formula & symmetry & method & result \\
\hline
tetragonal strontium ruthenium iridium silicide (SrRuIrSi$_{2}$) & I-4m2 & PBEsol & density of states N(E) averaged over approximately E$_{F}$ ± 0.2 eV 0.450 states/eV per atom; modulus of rigidity (Hill average) 80.93 GPa; VRH Young's modulus 195.4 GPa; elastic stiffness c11 251.3 GPa; elastic stiffness c12 97.50 GPa; elastic stiffness c13 58.84 GPa \\
Sc3CoCu2 & P4/mmm & PET-OMat-S (machine-learned potential) & lowest zone-centre optic mode frequency (negative when imaginary) 91.63 cm^-1 \\